Calculated properties

compound  theory  Zr-F internuclear distance to the outgoing ligand in the undissociated reactant [Å]  total Wiberg-Mayer bond order to the dissociating ligand  relaxed force constant of the breaking bond [N/m]  q_Bader(LG), reactant (LG = leaving group) [e]  vertical electronic dissociation energy (unrelaxed fragments) [kJ mol⁻¹]
the gas-phase reaction ZrF2(OH)2 → ZrF(OH)2 + F  PBE0-D3(BJ)  1.909  0.80  377  -0.72  662